First-principles data

| formula | space group | case | functional | result |
|---|---|---|---|---|
| AlGa<sub>4</sub>InN<sub>6</sub> | P3 | - | GFN1-xTB (tight binding) | atomic volume 13.4 Å³ per atom |
| ordered Mg<sub>0.4</sub>Zn<sub>0.6</sub>S<sub>0.4</sub>Te<sub>0.6</sub> | R3m | - | WC | reciprocal of the direction-averaged inverse hole effective mass 0.293 m0 |
| FeTa<sub>5</sub> | P4/mmm | - | WC | net magnetization 0.07 μ_B/atom |
| Bi<sub>2</sub>O<sub>9</sub>Si<sub>3</sub> | P6<sub>3</sub>/m | -2.4% [1-100] uniaxial strain | PET-OMAD-S (machine-learned potential) | strain energy E<sub>s</sub> 2.886 meV atom⁻¹; σ<sub>uniaxial</sub> (tensile > 0) -2.784 GPa |
| Au2Co2TeO6 | C2/m | +4.5% biaxial strain in the (010) plane | r²SCAN | longest Te bond length in the first coordination shell 1.993 Å; strain along the (010) plane normal -2.864 % |
| AgPbSeF | P4/nmm | +1% biaxial strain in the (001) plane | HSE | theoretical smallest direct gap 2.392 eV; strain energy E<sub>s</sub> 0.879 meV atom⁻¹; average in-plane stress (tensile positive) 0.820 GPa |
| TlCrIO6 | C2 | spins up-up-down | HSE | net magnetization 0.07 μ_B/atom |
| ordered In<sub>0.75</sub>Ga<sub>0.25</sub>As<sub>0.75</sub>P<sub>0.25</sub> | Cm | - | HSE | theoretical smallest direct gap 0.781 eV; median of the energy distribution of optical transitions 4.376 eV |
| Al<sub>2</sub>MgSiZn | I4mm | lattice fixed to that of MgZnGaAl<sub>2</sub> | LDA | electronic density of states near the Fermi level (within about 0.2 eV) 0.414 states/eV per atom |
| BiCuInNi<sub>3</sub> | P-6m2 | - | GGA-PBEsol | lowest Γ-point phonon frequency excluding acoustic modes (imaginary reported as negative) -35.15 cm^-1 |
| I<sub>2</sub>La<sub>2</sub>Pb | R-3m | biaxially strained by +1% in the (001) plane | HSE06+D3 | unit-cell parameter a 4.700 Å; cell parameter along the c axis 32.48 Å; D<sub>calc</sub> 5.924 g/cm^3; mean nearest-neighbour distance 3.274 Å; shortest La nearest-neighbour distance 3.243 Å; longest La bond length in the first coordination shell 3.323 Å |
| Y3PdNiCuSi3 | P-6 | - | HSE | theoretical energy band gap 0.00 eV |
| Ag<sub>2</sub>CeN<sub>2</sub> | P-3m1 | - | r²SCAN | electronic density of states near the Fermi level (within about 0.2 eV) 0.120 states/eV per atom |
| AlMo<sub>4</sub>N<sub>2</sub>Ru | P-6m2 | -0.5% [11-20] uniaxial strain | MS1 | electronic density of states near the Fermi level (within about 0.2 eV) 0.611 states/eV per atom |
| CdPd<sub>2</sub>Sc | Fm-3m | - | r2SCAN+SOC | electronic density of states near the Fermi level (within about 0.2 eV) 0.542 states/eV per atom |
| Ag<sub>2</sub>Ba<sub>2</sub>SeTe<sub>2</sub> | C2/m | - | sX-LDA | theoretical smallest direct gap 1.700 eV |